Calculated properties

- BaMg2P2 (space group I4/mmm): LAK net magnetization 0.00 Bohr magnetons per atom
- RbBr·H2O (space group Pmma): r²SCAN+D3 cell volume per atom 22.6 Å³/atom
- Sr3Mg2Zn4Ga6 (space group I4/mmm): r2SCAN meta-GGA computed bandgap 0.00 eV
- Nb5Se4 (space group I4/m): r²SCAN+rVV10 cell volume per atom 18.7 Å³/atom
- MnI2·2H2O (space group Pmmm): r²SCAN+rVV10 E_f -0.84 eV per atom [experimental value: MnI2(H2O)2 (phase not stated): formation enthalpy = -201.4 kcal/mol (298 K)]
- LiCaAg2P2 (space group P-3m1): r2SCAN meta-GGA bulk modulus B 68 GPa
- LiNi2Al (space group Fm-3m): r2SCAN meta-GGA cell volume per atom 11.1 Å³/atom
- RbBaHfTaO6 (space group P4/nmm): r2SCAN meta-GGA net magnetization 0.00 Bohr magnetons per atom
- LiNi3F12 (space group P1): r²SCAN+U (remark: the magnetic order is undecided) site magnetic moment (max.) 0.99 μB, saturation magnetisation μ_0M_s 0.07 T, energy of the lowest non-ferromagnetic order relative to the ferromagnetic state 0.0 meV per magnetic atom
- Ag2AuI3 (space group Cmc21): r²SCAN+rVV10 computed bandgap 1.89 eV
- Cs6BiTeF (space group F-43m): r2SCAN meta-GGA net magnetization 0.00 Bohr magnetons per atom
- Fe2Se3S (space group Pm): r²SCAN+rVV10 shear modulus G 110 GPa, Young's modulus E 260 GPa